PBE gives Pd4Al3Ga in R3 a cell volume per atom of 15 Å³/atom.